Calculated properties

When O₄WY (Cmmm) (-1.5% isotropic strain within the (010) plane) is calculated with LDA (remark: doubtful), the E_strain is 10.14 meV per atom.